DFT results

At the PBEsol on rescaled r²SCAN geometries level, the Al-F pair (Al on Ru's site and F off-centre on a vacant Ru site) in Ru (P6₃/mmc, hexagonal) (96-site supercell, pair separation 3.46 Å, lattice-site separation 3.79 Å, 2 common host neighbors, F coordinated by 3 Ru) (remark: the same calculation in r2SCAN missed its lab check on indium's pairs in Cu and Ag; may include binding to the vacancy beside F; the interaction reaches far, so further shells and periodic images may matter) shows a binding energy (positive for attraction) of -0.034 eV.